Computed values

Crystal & Space group & Functional & Remark & Result \\
\hline
LiTi2CoIr2Al2 & P-4m2 & DFT (r2SCAN) & - & states at the Fermi level per eV per atom of its element (Ti 3d) 1.07; states at the Fermi level per eV per atom of its element (Co 3d) 0.54; states at the Fermi level per eV per atom of its element (Ir 5d) 0.32; states at the Fermi level per eV per atom of its element (Al 3p) 0.46 \\
Pd6BiSe2 & I4mm & DFT (r2SCAN) & - & reflectance (450 nm) 53 %; reflectance (550 nm) 58 %; reflectance (633 nm) 59 %; reflectance (650 nm) 58 % \\
CaVF₆ & C2/m, no. 12 & hybrid DFT (HSE06) & - & calculated least direct gap 3.32 eV \\
La₃Ru₄Ga₄ & I4̄3m, no. 217 & DFT (r2SCAN) & - & colour CIELAB (L*) 73; colour CIELAB (a*) 2; colour CIELAB (b*) -5; colour CIELAB (C*) 6 \\
FeAu₂ & I4/mmm, no. 139 & DFT (r2SCAN) & - & colour CIELAB (L*) 83; colour CIELAB (a*) 2; colour CIELAB (b*) -1; colour CIELAB (C*) 2 \\
AuBi2As & R-3m & r²SCAN+rVV10 & - & electrons per atom (filled shells, As 4s) 1.8; band centre from the Fermi level (filled shells, As 4s) -10.66 eV; electrons per atom (filled shells, As 4p) 3.5; band centre from the Fermi level (filled shells, As 4p) -3.00 eV \\
C₂₀H₆F₈N₆O₆ & P1̄, no. 2 & r²SCAN+rVV10 & - & elastic constant (C44) 11.8 GPa; elastic constant (C55) 6.2 GPa; elastic constant (C66) 5.9 GPa; elastic constant (C14) -0.4 GPa; elastic constant (C15) -1.2 GPa; elastic constant (C16) -1.9 GPa \\
Nd2Mn3Cu9As7 & P-6 & DFT (r2SCAN) & - & electrons per atom (filled shells, As 4s) 1.6; band centre from the Fermi level (filled shells, As 4s) -12.26 eV; electrons per atom (filled shells, As 4p) 4.2; band centre from the Fermi level (filled shells, As 4p) -4.38 eV \\
La₂MgPdO₆ & P2₁/c, no. 14 & DFT (r2SCAN) & - & hole mass (along b) 2.7 m_e; hole mass (at 4° from the normal to the bc plane) 3.5 m_e; hole mass (at 4° from c) 4.4 m_e \\
Ag2AsS2 & C2/m & DFT (r2SCAN) & - & mean Bader charge (Ag) 0.39 e; mean Bader charge (As) 0.56 e; mean Bader charge (S) -0.67 e \\
CsTl₂In₃I₆ & C2/m, no. 12 & r²SCAN+rVV10 & - & formation energy -0.76 eV/atom \\
HgMnO₃ & P1̄, no. 2 & r²SCAN+U & - & electron density of states mass 1.1 m_e; effective density of conduction states at 300 K 2.8e+19 per cm³; distance to the next conduction band of its spin 0.46 eV; hole mass 4.7 m_e; hole density of states mass 7.3 m_e; effective density of valence states at 300 K 5e+20 per cm³ \\
Cu(SeO₂)₂(AsF₆)₂ & C2, no. 5 & hybrid DFT (HSE06) & - & sizes of the largest moments within atomic spheres (Cu) 0.81 μB \\
HfZr₂Pt₂ & P4/mbm, no. 127 & DFT (r2SCAN) & - & nearest neighbours (Zr–Pt) 2.74 Å; nearest neighbours (Hf–Pt) 2.96 Å \\
Nb4InGaC2 & P-6m2 & DFT (r2SCAN) & - & calculated band gap 0.00 eV \\
NbFeSi & Pnma, no. 62 & DFT (r2SCAN) & - & mean Bader basin volume (Nb) 14.0 Å³; mean Bader basin volume (Fe) 12.2 Å³; mean Bader basin volume (Si) 15.4 Å³ \\
Mn₄FeZnN₂ & P6̄m2, no. 187 & DFT (r2SCAN) & - & bulk modulus 107 GPa \\
YSc2RhAl3Si2 & Amm2 & DFT (r2SCAN) & - & plasma frequency 2.71 eV; rms Fermi velocity 4.15 ×10⁵ m/s; resistivity times mean free path 29.3 ×10⁻¹⁶ Ω m²; lowest plasma frequency 2.59 eV; highest plasma frequency 2.82 eV; resistivity times mean free path along best axis 24.2 ×10⁻¹⁶ Ω m² \\
RbNaTlBi & R3m, no. 160 & r²SCAN+rVV10 & - & mean Bader basin volume (Rb) 32.0 Å³; mean Bader basin volume (Na) 11.3 Å³; mean Bader basin volume (Tl) 47.1 Å³; mean Bader basin volume (Bi) 60.6 Å³ \\
Li₂SrSiS₄ & I4̄2m, no. 121 & DFT (r2SCAN) & - & volume 20.5 Å³/atom \\
SrAg₂CrF₈ & P2/m, no. 10 & r²SCAN+U & - & electrons per atom (filled shells, Ag 4d) 9.6; band centre from the Fermi level (filled shells, Ag 4d) -1.82 eV; electrons per atom (filled shells, Cr 3d) 3.8; band centre from the Fermi level (filled shells, Cr 3d) -2.41 eV; electrons per atom (filled shells, F 2p) 5.7; band centre from the Fermi level (filled shells, F 2p) -3.89 eV \\
C₁₄H₁₂Cl₂Cu₂N₆ & C2/c, no. 15 & r²SCAN+rVV10 & - & mean electron effective mass 4.20 m_e \\
NdTeCl & P4/nmm & r²SCAN+rVV10 & 4f levels left out & gap slope with pressure -39.3 meV/GPa; calculated gap slope with log volume 2.63 eV; calculated least direct gap slope with log volume 2.63 eV; hydrostatic bulk modulus 66.9 GPa \\
K₄Ce₃AgS₈ & R3̄m, no. 166 & r²SCAN+rVV10 & - & net magnetic moment 0.06 μB/atom \\